Computed values

| Compound | Case | Theory | Remark | Result |
|---|---|---|---|---|
| MoF6* + AlH2* → MoF5* + AlH2F* on Mo(110) | - | harmonic transition-state theory on r2SCAN+rVV10//rev-vdW-DF2 | the same calculation in rev-vdW-DF2 missed its lab check on barriers; an adsorbed state has a lower form, perhaps behind a barrier; a lower path, on which other bonds change too, may exist; only an estimate, as no saddle converged | log10 of the forward rate constant in s⁻¹ at 200 °C, per site at unit coverages 10.4; log10 of the forward rate constant in s⁻¹ at 300 °C, per site at unit coverages 10.7; log10 of the forward rate constant in s⁻¹ at 400 °C, per site at unit coverages 10.9 |
| HCOOH(a) → HCO(a) + OH(a) on the ruthenium (10-11) surface | - | harmonic transition-state theory on RPBE//rev-vdW-DF2 | - | log10 k_fwd (s⁻¹) at 200 °C 12.6; log10 k_fwd (s⁻¹) at 300 °C 12.8; log10 k_fwd (s⁻¹) at 400 °C 12.9; log10 of the reverse rate coefficient in s⁻¹ per surface site at 300 °C, for unit coverages of the reacting species 2.9; log10 of the reaction probability per incident gas molecule at 300 °C -5.4 |
| the reaction SiOC(CF3)(CHC(CF3)(O))* → hfac* + Si* on Rh(111) | hfac: hexafluoroacetylacetonate | harmonic transition-state theory on optB88-vdW//rev-vdW-DF2 | the same calculation in rev-vdW-DF2 missed its lab check on barriers | log10 k_fwd (s⁻¹) at 200 °C 6.1; log10 k_fwd (s⁻¹) at 300 °C 7.3; log10 k_fwd (s⁻¹) at 400 °C 8.2; log10 of the reverse rate coefficient in s⁻¹ per surface site at 300 °C, for unit coverages of the reacting species 9.7 |